Computed values

LDA gives the Bi_Zr defect in monoclinic zirconium trisulfide (P2_1/m, No. 11) (1 in 8) (remark: doubtful: the moment doesn't fit the electron count, so bands are partly filled on this k-mesh) a total spin magnetic moment of the cell of 0.898 μB and a maximum site-projected spin moment of 0.100 μB. PBEsol predicts that orthorhombic Ge2PbSr2 (100) (Cmmm, No. 65) (6.0 Å film) has a computed band-gap energy of 0.00 eV. PBEsol predicts that monoclinic AuZn5 (P2_1/m, No. 11) has a frequency of the lowest Γ-point optical mode (negative values denote imaginary frequencies) of 45.90 cm-1. r2SCAN predicts that trigonal Ga2GeMn2 (10-10) (P-3m1, No. 164) (10.6 Å film) has a computed band-gap energy of 0.00 eV. HSE06 gives the (11-20) surface of CsIF6 (R-3) (12.2 Å film) an E_vac − E_CBM of 2.79 eV. PBEsol gives cubic Cu4Pb5Sn3 (P-43m, No. 215) a volume per atom of 23.5 Å³/atom. PBEsol gives the Na_Li defect in triclinic Cl2Li (P-1, No. 2) (1 in 8) a unit cell dimension a of 4.086 angstrom, a b-axis length of 4.047 angstrom, a cell length c of 9.992 angstrom, a ⟨d⟩ from the doped site to its 5 NNs of 2.794 angstrom and a ΔV_atom/V_atom of 5.076 %. r2SCAN predicts that monoclinic CoCu5Ni4 (100) (C2/m, No. 12) (12.4 Å film) has an average distance from each atom to its closest neighbor of 2.421 angstrom, a distance between the top and bottom atomic planes of the slab of 11.08 angstrom and a minimum distance between any two atoms of 2.320 angstrom. r2SCAN predicts that Mg4Mn3CdS4Te4 (Cm) has a volume per atom of 27.5 Å³/atom. PET-OMAD-S (machine-learned potential) gives Ti2VN3 (P21/m) an incompressibility of 271 GPa. PBEsol gives monoclinic Pb5S6Sn (110) (P2/m, No. 10) (7.2 Å film) an ionization potential (IP) of 5.00 eV. PBEsol gives the V_Fe (q = 0) defect (site 1 of 2) in hexagonal Fe6GaGe (P-6m2, No. 187) (24-atom cell) an average DOS within approximately ±0.4 eV of the Fermi level of 0.831 states/eV per atom, a spin polarisation in the vicinity of the Fermi level of -17.65 %, a total spin magnetic moment of the cell of 35.39 μB and a maximum site-projected spin moment of 2.201 μB. HSE06 gives Ca2Pd2Zn (C2/m) a volume per atom of 21.8 Å³/atom. HSE06 predicts that rhombohedral Ag2CoCu (11-20) (R3m, No. 160) (4.1 Å film) has a workfunction of 4.12 eV. PBEsol predicts that hexagonal LaPPd (P6_3/mmc, No. 194) has a volume per atom of 20.4 Å³/atom. TPSS gives Pb4CdS3Se2 (I4mm) a hole effective mass (harmonic mean over directions) of 0.241 m_0. optB88-vdW predicts that tetragonal TiZn4Zr5 (110) (P4/mmm, No. 123) (6.9 Å film) has a workfunction of 4.19 eV. r²SCAN+rVV10 gives V7W2Mo2 (C2/m) an average DOS within approximately ±0.4 eV of the Fermi level of 1.079 states/eV per atom. PBEsol gives a neutral Al vacancy (site 2 of 2) in Ga4Al2PAs5 (Pm) (24-atom cell) (remark: doubtful: the moment doesn't fit the electron count, so bands are partly filled on this k-mesh) a computed maximum bandgap in the neighbourhood of the Fermi energy of 0.491 eV and a computed HOMO-LUMO gap of 0.000 eV. r2SCAN gives orthorhombic Au6Cu2In (Immm, No. 71) a computed band-gap energy of 0.00 eV. HSE06 predicts that tetragonal IrNb2Pd (110) (P4/mmm, No. 123) (7.9 Å film) has a computed band-gap energy of 0.00 eV. DD-r²SCANH gives orthorhombic Ga2GeNa2Se6 (Fdd2, No. 43) a computed maximum bandgap in the neighbourhood of the Fermi energy of 3.462 eV and a computed HOMO-LUMO gap of 3.462 eV. mBEEF predicts that the V_P (q = 0) defect in tetragonal AgNa2O4P (I-42m, No. 121) (32-atom cell, from the pure elements) (remark: doubtful: it includes the strain energy of another functional's geometry) has an energy of formation of 13.13 eV. SevenNet-0 (machine-learned potential) gives the As_Te defect in orthorhombic Cd7S3Se2Te2 (Imm2, No. 44) (1 in 4) a substitution energy of 1.05 eV.